{"compound": "Ru(10-10) slab, initially bare, with N surface coverage of 8.7 atoms per square nanometre", "system": "lateral cell area of 0.92 nm²", "method": "r2SCAN+rVV10", "remark": "from a provisional projection; r2SCAN+rVV10's magnetism here may be an artefact", "back-bond strength as mean ICOHP before modification, Ru–Ru bonds that stay intact at surface Ru bonding to 1 added N [eV]": -1.56, "mean ICOHP of the intact Ru–Ru back bonds after modification, for surface Ru bonded to 1 added N [eV]": -1.41}